Calculated properties

amorphous InGaZnO_x (In/Ga/Zn molar ratio 1/3/6), Ga atom (bonded to 4 O; 2.78 Å from the defect) at an O vacancy (charge +2; the missing O was bonded to 1 Ga and 2 Zn; nearest metals Zn at 1.8 Å, Ga at 2.4 Å, Zn at 2.5 Å, Zn at 2.7 Å and Ga at 2.8 Å) / DFT (r2SCAN) (remark: not checked against measurements; a learned potential made the glass; includes a lasting rearrangement of the glass; without the cell's charged background, about 0.2 eV higher per unit of positive charge; with the core hole its sign may differ) / initial-state chemical shift of the Ga 1s binding energy from its mean in the defect-free film: 0.07 eV / initial-state ΔBE(Ga 1s) vs. the same atom without the defect: -0.07 eV
indium gallium oxide (amorphous, 1 In per 5 Ga), In atom (bonded to 6 O; 3.63 Å from the defect) at an O vacancy holding one H (charge +1; as H on metal; the missing O was bonded to 1 In and 2 Ga; nearest metals Ga at 1.7 Å, Ga at 1.8 Å, In at 2.6 Å, Ga at 3.3 Å and In at 3.7 Å) / LAK on r2SCAN geometries (remark: such values missed their lab check, which had only other elements; a learned potential made the glass; the sign means little, as η is near 1) / ¹¹⁵In quadrupolar coupling constant C_Q: -184 MHz
interstitial H in the Si<sub>3</sub>N<sub>4</sub>/Si(001) interface region, 0.4 Å deep in the amorphous Si<sub>3</sub>N<sub>4</sub> measured from interface #1, number of bonds: 1 to N for charge +1 e, 1 to Si for charge -1 e / hybrid DFT (HSE06) (remark: one site in one model; a metastable level; its rebonding leaves an atom further out short of a bond; this method missed its lab check; includes rebonding) / defect level for the vertical transition from charge 0 to -1, measured from the silicon valence band edge: 1.31 eV / relaxation energy after the vertical transition from charge 0 to -1: 0.97 eV / offset ΔQ of the potential energy minima in the configuration coordinate diagram, 0/-1: 6.9 amu^½ Å
hydrogen interstitial (H_i) in a-In-Al-Zn-O with In:Al:Zn = 3:1:2 / HISS (remark: a learned potential made the glass; not checked against measurements; some of its traps are shallow in r2SCAN, and may ionise in a larger cell) / standard deviation among sites of the energy of the hydroxyl form with two neighbouring trapped electrons minus that of the hydride form in the -1 charge state: 0.37 eV
amorphous Ga-Zn oxide (Ga:Zn = 5:1), O atom (bonded to 3 Ga; 3.07 Å from the defect) at an O vacancy holding one H (charge -1; as H on metal; the missing O was bonded to 3 Ga; nearest metals Ga at 1.5 Å, Ga at 1.5 Å, Ga at 1.8 Å, Ga at 3.3 Å and Ga at 3.5 Å) / HSE06 on r2SCAN geometries (remark: such values missed their lab check; a learned potential made the glass; metals trap two of the electrons) / ¹⁷O quadrupolar coupling constant C_Q: 5.88 MHz
gaseous TeI3, name: tellurium triiodide / binary-encounter-Bethe (BEB) theory on G0W0 levels//ωB97X-D3(BJ) (remark: not checked against measurements) / 70 eV total electron ionisation (EI) cross-section: 22.1 Å² / 100 eV total electron ionisation (EI) cross-section: 19.8 Å² / 200 eV total electron ionisation (EI) cross-section: 14.1 Å² / 500 eV total electron ionisation (EI) cross-section: 7.60 Å² / 1000 eV total electron ionisation (EI) cross-section: 4.45 Å²
clean C54-TiSi<sub>2</sub>(001), surface Si atom (bonded to Si and 4 Ti, and to Ti of the adsorbate; level with the adsorbate-free surface's top heavy atom; one of 2 alike) beside intact adsorbed Ti(NMe2)4, adsorbed at an areal density of 0.64/nm² / r2SCAN ΔSCF on r2SCAN+rVV10 geometries (remark: its lab check passed, but had no case like this; the thin slab distorts; the surface is metastable, as it has a lower form; partly dissociated, with a bond stretched by over 18%) / Si 2p3/2 core-level binding energy relative to E<sub>F</sub> (calibrated against one experimental peak): 98.97 eV / Si 2p3/2 core-level shift with respect to the substrate line: 0.00 eV / Si 2p3/2 initial-state shift vs. the substrate line: 0.11 eV / Si 2p3/2 core-level shift from the substrate line (final-state part only): -0.11 eV
interstitial O near the interface of orthorhombic HfO2(100) on amorphous SiO2, 0.1 Å into the orthorhombic HfO2 from interface 1, bonded to 4 Hf at charge +1, bonded to 3 Hf at charge -2 / hybrid DFT (HSE06) (remark: one site in one model; the defect moves or rebonds away from this site; its depth differs with its charge; this method missed its lab check) / thermodynamic transition level (0/-2) with respect to the valence band maximum of orthorhombic HfO<sub>2</sub>: 2.66 eV / (0/-2) transition level below the conduction band minimum of orthorhombic HfO<sub>2</sub>: 3.37 eV / 0/-2 CTL referenced to the VBM of amorphous SiO<sub>2</sub>: 3.23 eV / conduction band minimum of amorphous SiO<sub>2</sub> minus the (0/-2) charge transition level: 4.24 eV
cubic GaAs, As-C pair (As<sub>Ga</sub>–C<sub>As</sub>), q = 0, C3v / DFT (r2SCAN) / C-As bond distance at the defect in the 64-site cell with one k-point: 2.059 angstrom / net spin magnetic moment: 1 μ_B
F-43m InP containing 6.1×10²⁰ cm⁻³ of Cl_P defects (3.12% of P sites), periodic array of neutral dopants, at the undoped r2SCAN+rVV10 lattice, site symmetry m, no spin-orbit coupling / HSE06 on r2SCAN geometries (remark: not checked against measurements) / calculated band gap E<sub>g</sub> of the undoped host: 1.393 eV
tetragonal (P42/nmc) ZrO<sub>2</sub>:Al with Al at a cation-site fraction of 12.5% and compensating V_O at an O-site fraction of 3.12%, coherent with the (111) plane of the polar phase at +2% biaxial strain, in its own most stable orientation, one SQS supercell (Zr<sub>28</sub>Al<sub>4</sub>O<sub>62</sub>) / r2SCAN+rVV10 (remark: this method missed its lab check; the tetragonal cell is distorted, and is tetragonal only on average) / mean static dielectric constant at fixed strain: 28.6 / out-of-plane static dielectric constant (constant strain, fourfold axis ~55° from the surface normal): 24.3 / ε<sub>min</sub>^S (static, smallest principal value): 20.5 / middle principal static relative permittivity at fixed strain: 30.4 / largest principal static ε<sub>r</sub> at constant strain: 35.0
amorphous Al2O3 with 7.2 F per nm², etch step HF(g) → F (on 1 Al) + H (on 1 O), with the surface's O-Al and O-Al parted (HF splitting its H-F bond, starting over Al and O), 1.11 nm² cell / HSE06-D3(BJ)//r2SCAN+rVV10 (remark: not checked against measurements; one patch of a glass that a learned potential made; the surface is metastable, as it has a lower form) / forward barrier from the adsorbed state: 0.44 eV / TS energy relative to isolated reactants: -0.46 eV / backward barrier: 0.82 eV
bare TiN(100), ordered monolayer of C6H6O (R-OH → RO* + ½ H2, R = phenyl) / r2SCAN+rVV10 on rev-vdW-DF2 geometries (remark: not checked against measurements; a small difference, which magnifies errors) / reaction energy per additional molecule as coverage goes from 3.74 to 4.48 nm⁻² (negative if favourable): -1.6 eV
baddeleyite (ZrO<sub>2</sub>), Ca-vacancy pair (Ca<sub>Zr</sub>–V<sub>O</sub>), charge -1, spin 1/2, on the O site with 3 Zr at a mean 2.09 Å, about C1 symmetry, nucleus: O with 3 Zr at 2.09 to 2.26 Å and 1 Ca at 2.34 Å, 4.54 Å from the atom with the most spin / hybrid DFT (HSE06) / p contribution to the site's PAW-sphere spin magnetisation: 0.010 electrons
zinc-blende ZnSe, Bi substituting for Zn (Bi<sub>Zn</sub>) / hybrid DFT (HSE06) / zero-phonon line for hole capture in charge state 0: 2.05 eV / structural relaxation energy after a defect of charge 0 captures a hole: 0.57 eV / avg. phonon energy (h⁺ capture at q = 0): 15 meV / lower bound on the HR factor for hole capture at charge 0: 39.3 / classical activation barrier to radiationless hole capture at a centre of charge 0: 0.95 eV / photoluminescence peak energy for radiative recombination of a valence-band hole with the defect in charge state 0: 1.48 eV
4H-SiC (P6<sub>3</sub>mc, No. 186), Rh interstitial defect (Rh<sub>i</sub>), 4H polytype, charge +3, atom: C with 4 Si at 1.92 to 2.00 Å and 1 Rh at 2.20 Å, 2.2 Å from the defect / PBEsol ΔSCF on r2SCAN geometries (remark: such values missed their lab check) / C 1s binding energy shift with respect to the corresponding site in the pristine bulk: 2.02 eV / C 1s core-level binding energy shift relative to the average over C sites in the perfect crystal: 2.05 eV